Computed values

When the surface reaction SiI$_{2}$OCH(CH$_{3}$)$_{2}$_ads → CH$_{3}$CH(CH$_{3}$)O_ads + SiI$_{2}$_ads at the Si/Ti-terminated (0001) surface of Ti$_{5}$Si$_{3}$ is calculated with rev-vdW-DF2 (remark: the saddle has no imaginary mode on a rigid slab), the O-Si distance in the transition state (breaking bond) is 3.06 Å, the net Bader charge on the adsorbate in the transition state is -1.46 e and the zero-point correction to the forward barrier is -0.04 eV.